DFT results

the cubic BaTe(100)/orthorhombic Rb$_{2}$PtS$_{2}$(001) interface was studied in r²SCAN+rVV10, where its separation work equals 0.310 J/m^2, its shortest interatomic distance across the interface equals 3.72 Å and its potential step due to the interface dipole equals 1.17 eV.
the cubic Ca$_{3}$BiN(100)/rhombohedral MgCN$_{2}$(01$\bar{1}$2) interface was studied in r²SCAN+rVV10, where its separation work equals 0.844 J/m^2, its shortest interatomic distance across the interface equals 2.09 Å and its potential step due to the interface dipole equals -0.360 eV.
the tetragonal MgF$_{2}$(101)/orthorhombic InGaN$_{2}$(110) [wurtzite (10-10)] interface was studied in r²SCAN+rVV10, where its separation work equals 0.665 J/m^2, its shortest interatomic distance across the interface equals 2.04 Å and its potential step due to the interface dipole equals 0.168 eV.
the fcc Au(110)/cubic ZnGa$_{2}$O$_{4}$(110) interface, coincidence cell 3 was studied in r²SCAN+rVV10 (remark: this method failed a lab check: work of separation), where its separation work equals 0.999 J/m^2.
Within r²SCAN+rVV10, the corundum-type Mg$_{4}$Nb$_{2}$O$_{9}$(0001)/SiO$_{2}$(101) [I$\bar{4}$2d] interface is found to have a separation work of 1.12 J/m^2, a shortest interatomic distance across the interface of 1.64 Å and a potential step due to the interface dipole of -3.15 eV.
Within r²SCAN+rVV10, the cubic NaBr(100)/cubic CdSe(110) interface is found to have a separation work of 0.324 J/m^2, a shortest interatomic distance across the interface of 2.89 Å and a potential step due to the interface dipole of -0.876 eV.
Within r²SCAN+rVV10, the hexagonal Zr(0001)/hexagonal Nb$_{2}$AlC(0001) interface, coincidence cell 2 is found to have a separation work of 4.74 J/m^2, a shortest interatomic distance across the interface of 3.06 Å and a contact potential across the interface of -0.380 eV.
P-3m1 Sc2C(01-11) on Fm-3m LiCl(100) was studied in r²SCAN+rVV10 (remark: this method failed a lab check: work of separation), where its separation work equals 0.450 J/m^2.
Ru(0001) in contact with N-terminated tungsten carbide-structured TaN(10$\bar{1}$2) was studied in r²SCAN+rVV10, where its ideal work of separation (W$_{sep}$) equals 3.07 J/m^2, its work of adhesion W$_{ad}$ (at most 2γ_metal) equals 3.07 J/m^2, its Young–Dupré contact angle equals 93.1 ° and its interlayer distance at the interface equals 1.57 Å.
Within r²SCAN+rVV10, the cubic CdF$_{2}$(111)/tetragonal CuGaSe$_{2}$(110) interface, coincidence cell 2 is found to have a separation work of 0.559 J/m^2, a shortest interatomic distance across the interface of 1.85 Å and a potential step due to the interface dipole of -0.356 eV.
Within r²SCAN+rVV10, the cubic InAs(110)/tetragonal ThOTe(001) interface is found to have a separation work of 0.345 J/m^2, a shortest interatomic distance across the interface of 3.05 Å and a potential step due to the interface dipole of 0.0819 eV.
Within r²SCAN+rVV10, the rhombohedral Ni$_{3}$S$_{2}$(10$\bar{1}$1)/L10 MnPt(001) interface is found to have a separation work of 2.63 J/m^2, a shortest interatomic distance across the interface of 2.32 Å and a contact potential across the interface of 0.204 eV.
the tetragonal LaOF(101)/InSe(0001) [P$\bar{6}$m2] interface was studied in r²SCAN+rVV10, where its separation work equals 0.379 J/m^2, its shortest interatomic distance across the interface equals 3.38 Å and its potential step due to the interface dipole equals 0.155 eV.
Within r²SCAN+rVV10, Fm-3m KF(100) on R-3m LaCuO2(01-12) is found to have a separation work of 0.602 J/m^2, a shortest interatomic distance across the interface of 2.58 Å and a potential step due to the interface dipole of -1.61 eV.
the hexagonal AlN(10$\bar{1}$0)/monoclinic Nb$_{2}$O$_{5}$(001) interface, coincidence cell 2 was studied in r²SCAN+rVV10, where its separation work equals 1.60 J/m^2, its shortest interatomic distance across the interface equals 1.78 Å and its potential step due to the interface dipole equals -0.145 eV.
BaHI(001) on BaNiO3(11-20) was studied in r²SCAN+rVV10, where its separation work equals 0.679 J/m^2, its shortest interatomic distance across the interface equals 2.78 Å and its potential step due to the interface dipole equals 1.27 eV.